Simulation summary

Mg2GeSiN4 (Pc), +1.2% uniaxial strain along [100] by PET-OMAD-S (machine-learned potential) → average volume per atom 11.3 Å³/atom
N8 Si6 Sr1 (Imm2), uniaxially strained by -1.5% along [001] by PET-OMat-S (machine-learned potential) → E<sub>strain</sub> 2.865 meV/atom, uniaxial normal stress (compression negative) -5.010 GPa
B1 N2 Sc1 (P-62m) by PBE+D2 (remark: doubtful) → average DOS within approximately ±0.4 eV of the Fermi level 0.098 states/eV per atom
ordered WS<sub>0.5</sub>Se<sub>1.5</sub> (P3m1), uniaxially strained by -1% along [1-100] by r²SCAN (remark: doubtful) → m<sub>e</sub>* 0.46 m0
Pb2 S2 Sn1 Te1 (Immm), -4.5% biaxial (001) strain at constant perpendicular cell length by LDA → E<sub>strain</sub> 49.43 meV/atom, average in-plane stress (tensile positive) -7.347 GPa
Ge6 S1 Se2 Te3 (C2/m) by PBEsol → average volume per atom 23.0 Å³/atom
Hf3SiO8 (P2/m), at 3 GPa by PBE → a-axis length 4.659 angstrom, b 3.122 angstrom, c 9.388 angstrom, mass density 8.412 g/cm³, mean nearest-neighbour distance 1.954 angstrom, average Si-site bond length (6 nearest neighbors) 1.881 angstrom
Br1 I1 K1 Rb1 (P4/mmm), +2.4% equibiaxial strain in (001) by r²SCAN → harmonic mean of the directional hole effective masses 1.466 m0
Al1 Cu1 Ta2 (Pmmm) by r²SCAN → average DOS within approximately ±0.2 eV of the Fermi level 0.473 states/eV per atom, average electron speed at the Fermi level 4.487 10⁵ m/s
ordered Ga<sub>0.5</sub>Al<sub>0.5</sub>N (R3m) by PBE → a-axis length 3.164 angstrom, c 15.50 angstrom, mass density 4.622 g/cm³, mean nearest-neighbour distance 1.918 angstrom
LiMnF4 (Pbcn) by PBE+U → E<sub>f</sub> -2.94 eV per atom
rock-salt TiN (Fm-3m) by r²SCAN → bulk elastic modulus 296 GPa; vs experimental value: bulk modulus = 277 GPa
ordered Ge<sub>1.5</sub>Si<sub>1.5</sub>N<sub>4</sub> (Cc) by PET-OMAD-S (machine-learned potential) → min. optical phonon freq. at Γ (imag. as negative) 124.0 cm^-1
Lu1 Se1 (P6<sub>3</sub>mc) by PBEsol → electronic density of states at the Fermi level N(E<sub>F</sub>) 1.422 states/eV per atom, average electron speed at the Fermi level 2.537 10⁵ m/s, energy relative to the rock-salt phase 514.9 meV/atom
MoReS2Se2 (P3m1) by PBEsol → average DOS within approximately ±0.2 eV of the Fermi level 0.469 states/eV per atom
Nb1 O8 Ru2 Ti1 (P2/m) by PBEsol → mass density 6.067 g/cm³, mean nearest-neighbour distance 1.968 angstrom, a-axis length 4.597 angstrom, b 3.059 angstrom, c 9.167 angstrom, lattice parameter β (conventional cell) 90.42 °